{"formula": "CuInP2S6-type monolayer of CuBiP2S6 at the transition state of uniform reversal with its dipole opposite to the polar form's", "case": "taken dipole up, perpendicular applied field D/ε0, positive when pointing up, clamped-ion", "xc": "DFT (PBEsol)", "remark": "not checked against measurements", "energy relative to its polar form at -2 V/nm [meV per 10-atom cell]": 149.77, "energy relative to its polar form at -1 V/nm [meV per 10-atom cell]": 156.11, "energy relative to its polar form at -0.4 V/nm [meV per 10-atom cell]": 159.99, "energy relative to its polar form at 0 V/nm [meV per 10-atom cell]": 162.61, "energy relative to its polar form at 0.4 V/nm [meV per 10-atom cell]": 165.25, "energy relative to its polar form at 1 V/nm [meV per 10-atom cell]": 169.27}